{"compound": "Sc₅Si₃", "space_group": "P6₃/mcm, hexagonal", "system": "Mg substituting for Sc (15-fold site), 1 out of 20", "method": "DFT (PBEsol)", "D(E) averaged from about 0.4 eV below to about 0.4 eV above EF [states/eV per atom]": 0.680}
{"compound": "PuCaO₄", "space_group": "R3̄m, rhombohedral", "method": "PBEsol+SOC", "remark": "doubtful", "D(E) averaged from about 0.4 eV below to about 0.4 eV above EF [states/eV per atom]": 0.577}
{"compound": "VS", "space_group": "P-6m2", "system": "Ti substituting for V, 1 in 18", "method": "DFT-LDA", "D(E) averaged from about 0.4 eV below to about 0.4 eV above EF [states/eV per atom]": 0.719}
{"compound": "Pd2In3", "space_group": "P-3m1", "system": "Nb substituting for Pd, 1 in 12", "method": "r²SCAN+rVV10", "D(E) averaged from about 0.4 eV below to about 0.4 eV above EF [states/eV per atom]": 0.350}
{"compound": "α-Sn", "space_group": "Fd3̄m, cubic", "system": "substitutional Co impurity, 1 out of 32", "method": "r2SCAN meta-GGA", "remark": "doubtful", "D(E) averaged from about 0.4 eV below to about 0.4 eV above EF [states/eV per atom]": 0.211, "spin polarization P close to the Fermi level [%]": 27.49, "total spin magnetic moment of the cell [Bohr magnetons]": 2.088}
{"compound": "InZn₂La₂", "space_group": "P4/mbm, tetragonal", "method": "MS-PBEl", "D(E) averaged from about 0.4 eV below to about 0.4 eV above EF [states/eV per atom]": 0.800}
{"compound": "MoTa₂S₅Se", "system": "2D sheet", "method": "r2SCAN meta-GGA", "D(E) averaged from about 0.4 eV below to about 0.4 eV above EF [states/eV per atom]": 0.565}
{"compound": "Hf3Zr2N5", "space_group": "Cm", "system": "neutral Zr vacancy (site 1 of 2), 30-atom cell", "method": "r2SCAN meta-GGA", "D(E) averaged from about 0.4 eV below to about 0.4 eV above EF [states/eV per atom]": 0.289}
{"compound": "Y3PdIn5", "space_group": "P31m", "system": "neutral Y-on-In antisite (9-fold site), 27-atom cell", "method": "r2SCAN meta-GGA", "D(E) averaged from about 0.4 eV below to about 0.4 eV above EF [states/eV per atom]": 0.449}
{"compound": "β-AuTi₃", "system": "Si substituting for Au, 1 out of 8", "method": "PBEsol+SOC", "D(E) averaged from about 0.4 eV below to about 0.4 eV above EF [states/eV per atom]": 1.040}
{"compound": "CrV₆Ge", "space_group": "Pm3̄, cubic", "system": "neutral Cr monovacancy, cell size N_atoms = 32", "method": "HSE06 hybrid DFT", "D(E) averaged from about 0.4 eV below to about 0.4 eV above EF [states/eV per atom]": 0.683}
{"compound": "PtPd₇W₂Mo₂", "space_group": "Pmm2, orthorhombic", "method": "mBEEF", "D(E) averaged from about 0.4 eV below to about 0.4 eV above EF [states/eV per atom]": 0.582}
{"compound": "ZnSrGe", "space_group": "P6̄m2, hexagonal", "method": "HSE06 hybrid DFT", "D(E) averaged from about 0.4 eV below to about 0.4 eV above EF [states/eV per atom]": 0.244}
{"compound": "skutterudite Ru₄SrSb₁₂", "system": "Bi substituting for Sb, 1 out of 24", "method": "r2SCAN meta-GGA", "D(E) averaged from about 0.4 eV below to about 0.4 eV above EF [states/eV per atom]": 0.640}
{"compound": "LaLiGe₂", "space_group": "Pnma, orthorhombic", "method": "HSE06 hybrid DFT", "D(E) averaged from about 0.4 eV below to about 0.4 eV above EF [states/eV per atom]": 0.201}
{"compound": "Rh₃Ir₅", "space_group": "Cmmm, orthorhombic", "system": "neutral Rh monovacancy (next to 8 Ir and 4 Rh), cell size N_atoms = 32", "method": "DFT (PBEsol)", "D(E) averaged from about 0.4 eV below to about 0.4 eV above EF [states/eV per atom]": 1.064}